gaseous PH2(SiMe3), name: (trimethylsilyl)phosphine | ωB97M-V//ωB97X-D3(BJ) | change in cation energy upon geometry optimization from the neutral structure -0.80 eV
gaseous Ga(O2CH), name: (formato)gallium | ωB97M-V//ωB97X-D3(BJ) | change in cation energy upon geometry optimization from the neutral structure -0.25 eV
gaseous TaCl3(OEt), name: trichloro(ethoxo)tantalum | ωB97M-V//ωB97X-D3(BJ) | change in cation energy upon geometry optimization from the neutral structure -0.84 eV
gaseous Sn(tBu)(NMe2)2, name: (tert-butyl)bis(dimethylamido)tin | ωB97M-V//ωB97X-D3(BJ) | change in cation energy upon geometry optimization from the neutral structure -0.73 eV | ΔE_relax (anion, neutral geometry → anion geometry) -0.57 eV
gaseous AlH(nBu), name: butylhydridoaluminium | ωB97M-V//ωB97X-D3(BJ) | change in cation energy upon geometry optimization from the neutral structure -1.07 eV | ΔE_relax (anion, neutral geometry → anion geometry) -0.40 eV
gaseous ZrCl3(OMe), name: trichloro(methoxo)zirconium | ωB97M-V//ωB97X-D3(BJ) | change in cation energy upon geometry optimization from the neutral structure -0.72 eV | ΔE_relax (anion, neutral geometry → anion geometry) -0.74 eV
gaseous FeBr2(CO), name: dibromo(carbonyl)iron | ωB97M-V//ωB97X-D3(BJ) | change in cation energy upon geometry optimization from the neutral structure -0.24 eV | ΔE_relax (anion, neutral geometry → anion geometry) -0.62 eV
gaseous ZnMe(nBu), name: butyl(methyl)zinc | ωB97M-V//ωB97X-D3(BJ) | change in cation energy upon geometry optimization from the neutral structure -0.56 eV
gaseous MoCl(CO)2, name: dicarbonylchloromolybdenum | ωB97M-V//ωB97X-D3(BJ) (remark: a ground state's spin is unsure) | change in cation energy upon geometry optimization from the neutral structure -0.65 eV | ΔE_relax (anion, neutral geometry → anion geometry) -0.35 eV
gaseous SiH2F(NsBu2), name: (di-sec-butylamino)fluorosilane | ωB97M-V//ωB97X-D3(BJ) | change in cation energy upon geometry optimization from the neutral structure -0.47 eV
gaseous Mo(C6H6)(CO)3, name: (benzene)tricarbonylmolybdenum | ωB97M-V//ωB97X-D3(BJ) | change in cation energy upon geometry optimization from the neutral structure -0.39 eV
gaseous Ca(allyl), name: (allyl)calcium | ωB97M-V//ωB97X-D3(BJ) | change in cation energy upon geometry optimization from the neutral structure -0.08 eV | ΔE_relax (anion, neutral geometry → anion geometry) -0.09 eV